We ran GGA-PBEsol on Co$_8$Mn$_4$Si$_3$Ge [Pm$\bar{3}$m, No. 221] and found that its enthalpy of mixing ΔH$_{mix}$ from the Fm$\bar{3}$m end members MnCo$_2$Si and MnCo$_2$Ge is 0.961 meV atom⁻¹.